## MgGa2SiN4 (I-42m, no. 121), (102)-oriented surface, terminated by MgGa2SiN4 over MgGa2SiN4
DFT-r2SCAN results
outer atoms move out from slab middle (N): 0.01 Å
outer atoms move out from slab middle (Si): -0.31 Å
outer atoms move out from slab middle (Ga): -0.22 Å
outer atoms move out from slab middle (Mg): 0.03 Å

## ScRuSn (I4/mmm), (001) surface, ending in ScSn over 2 Ru
DFT-r2SCAN results
outer atoms move out from slab middle (Sc): -0.07 Å
outer atoms move out from slab middle (Sn): 0.05 Å

## ScFeB4 (Pbam, no. 55), (010)-oriented surface, terminated by B over B and Sc
DFT-r2SCAN results
outer atoms move out from slab middle (B): -0.12 Å

## CoMoF6 (R-3, no. 148), (01-12)-oriented surface, terminated by a half layer of F over 2 F and CoMo
r2SCAN+U results
outer atoms move out from slab middle (F): 0.01 Å

## Zr2Fe3Si (P63/mmc), (10-12) surface, ending in Zr over 2 Fe, Zr and Fe
DFT-r2SCAN results
outer atoms move out from slab middle (Zr): -0.22 Å

## Ta5B6 (Cmmm, no. 65), (010)-oriented surface, terminated by B over Ta, Ta, B and B
DFT-r2SCAN results
outer atoms move out from slab middle (B): -0.21 Å

## zircon-type terbium chromate(V), (100)-oriented surface, terminated by O over TbCrO2
DFT-r2SCAN results
outer atoms move out from slab middle (O): -0.02 Å

## AgSbAsO6 (C2/c), (11-2) surface, ending in O over O and O
DFT-r2SCAN results
outer atoms move out from slab middle (O): -0.02 Å